{"formula": "CsZn₄BiAs₂", "sg": "P4/mmm", "case": "uniaxial [001] strain of -2%", "xc": "PBEsol", "mean density of states in a window of roughly ±0.2 eV centred on EF [states/eV per atom]": 0.138, "E_strained − E_unstrained [meV/atom]": 1.205, "tension-positive uniaxial stress [GPa]": -0.742}